Crystal; Case; Functional; Remark; Normal traction at 19.5% strain [GPa]; Normal traction at 21% strain [GPa]; Normal traction at 24% strain [GPa]; Normal traction at 27% strain [GPa]
interstitial B at the Σ5 (310)[001] symmetric tilt grain boundary in fcc Cu; one B atom per 0.20 nm² of boundary, pulled along its normal at 0 K with the lateral lattice held, 40-site bicrystal 3.6 Å across at its narrowest with boundaries 12 Å apart, strain counted from the clean bicrystal's length, tension positive; DFT-r2SCAN; not fully relaxed; 12.9; 13.1; 12.2; 11.9